DFT results

r2SCAN meta-GGA run on SrCu2SiSe4 (I222) finished: magnetic moment = 0.00 μB per atom